DFT results

At the HSE06 hybrid DFT level, the (100) surface of Al3AsSb2 (I-4m2) (6.4 Å film) shows a surface energy γ of 0.70 J/m^2.
According to HSEsol, cadmium sulfide (112̄0) (R3m) (8.2 Å film) (remark: doubtful: it includes the strain energy of another functional's geometry) has a surface energy γ of 0.43 J/m^2.
According to EAM (force field), the (010) surface of AgCu5 (Amm2) (7.9 Å film) has a surface energy γ of 1.28 J/m^2.
According to r2SCAN+SOC, Mg₄AgGa₅ (1 1 0) (P4/mmm) (6.3 Å film) (remark: doubtful: it includes the strain energy of another functional's geometry) has a surface energy γ of 0.76 J/m^2.
According to MACE-MPA-0 (machine-learned potential), MnFe₇ (1 0 0) (Cmmm) (4.2 Å film) has a surface energy γ of 2.53 J/m^2.
According to DFT (PBEsol), Ta₅Mo (1 1 0) (P4/mmm) (6.9 Å film) has a surface energy γ of 2.75 J/m^2.
At the DFT (PBEsol) level, ThOsSi₃ (1 0 0) (I4mm) (6.3 Å film) shows a surface energy γ of 1.73 J/m^2.
According to r2SCAN meta-GGA, AgCu₃Ni₂Sn₂ (112̄0) (R3̄m) (10.7 Å film) has a surface energy γ of 1.07 J/m^2.
According to r2SCAN meta-GGA, TiCu₃O₄ (0 1 0) (Cm) (5.9 Å film) has a surface energy γ of 0.51 J/m^2.
At the PET-OMAD-S (machine-learned potential) level, the (10-11) surface of Ta3C2 (R-3c) (9.0 Å film) shows a surface energy γ of 3.52 J/m^2.
At the r2SCAN meta-GGA level, ScRhCuSi₂ (1 0 0) (I4̄m2) (3.8 Å film) shows a surface energy γ of 1.74 J/m^2.
At the EAM (force field) level, AgCu (0 0 1) (P4/nmm) (14.0 Å film) shows a surface energy γ of 0.93 J/m^2.
According to PET-OMat-S (machine-learned potential), pyrite palladium diselenide (0 1 0) (12.0 Å film) has a surface energy γ of 0.20 J/m^2.
At the BEEF-vdW level, BeZnS₂ (0 1 0) (Cm) (5.4 Å film) (remark: doubtful: it includes the strain energy of another functional's geometry) shows a surface energy γ of 0.57 J/m^2.
At the r2SCAN meta-GGA level, the (100) surface of Sc4Ge2O (I4/mmm) (4.1 Å film) shows a surface energy γ of 1.28 J/m^2.
At the r2SCAN meta-GGA level, WRh₃ (0 0 1) (Pmmn) (14.2 Å film) shows a surface energy γ of 2.61 J/m^2.
At the HSE06 hybrid DFT level, the (101) surface of MgIn2Se4 (I-42m) (20.7 Å film) shows a surface energy γ of 0.44 J/m^2.
At the DFT (PBEsol) level, MgFe₄Rh₅ (1 1 0) (P4/mmm) (6.3 Å film) shows a surface energy γ of 2.17 J/m^2.
At the HSE06 hybrid DFT level, RuIr₄ (1 0 0) (I4/m) (12.1 Å film) (remark: doubtful: it includes the strain energy of another functional's geometry) shows a surface energy γ of 3.78 J/m^2.
At the SevenNet-0 (machine-learned potential) level, zinc orthostannate (1 1 0) (Cmmm) (14.4 Å film) shows a surface energy γ of 0.36 J/m^2.
According to r2SCAN meta-GGA, CaAg₂Zn₂ (1 0 0) (I4/mmm) (4.2 Å film) has a surface energy γ of 0.89 J/m^2.
According to PET-OMAD-S (machine-learned potential), Pt₃Ag₇ (1 1 0) (Pmm2) (9.2 Å film) has a surface energy γ of 1.15 J/m^2.
At the HSE06 hybrid DFT level, tetragonal silver cadmium iodide (1 0 1) (I4̄2m) (5.7 Å film) shows a surface energy γ of 0.06 J/m^2.
According to r2SCAN meta-GGA, RuRh₄ (0 0 1) (I4/m) (7.5 Å film) has a surface energy γ of 2.84 J/m^2.
At the HSE06 hybrid DFT level, ordered Hg₀.₂₅Zn₀.₇₅Se (112̄0) (P3m1) (8.1 Å film) shows a surface energy γ of 0.21 J/m^2.
According to HSE06 hybrid DFT, tin monoxide (0 1 0) (P2₁2₁2₁) (13.6 Å film) has a surface energy γ of 0.47 J/m^2.
According to HISS, the (010) surface of Ga3Al2N2P3 (Cm) (7.1 Å film) (remark: doubtful: it includes the strain energy of another functional's geometry) has a surface energy γ of 0.90 J/m^2.
According to PET-OMat-S (machine-learned potential), RuIr₃ (1 1 0) (P4/mmm) (3.8 Å film) has a surface energy γ of 2.90 J/m^2.
According to HSEsol, strontium hexafluorogermanate (112̄0) (R3̄m) (7.1 Å film) (remark: doubtful: it includes the strain energy of another functional's geometry) has a surface energy γ of 0.20 J/m^2.
According to DFT-LDA, the (010) surface of GaAl3N2P2 (Cm) (5.2 Å film) (remark: doubtful: it includes the strain energy of another functional's geometry) has a surface energy γ of 0.98 J/m^2.
According to r2SCAN meta-GGA, Ti₃Pd₂ (1 0 1) (P4/mmm) (11.2 Å film) (remark: doubtful: it includes the strain energy of another functional's geometry) has a surface energy γ of 1.97 J/m^2.
At the MS-PBEl level, CsK₂At₃ (112̄0) (P3̄m1) (10.4 Å film) (remark: doubtful: it includes the strain energy of another functional's geometry) shows a surface energy γ of 0.12 J/m^2.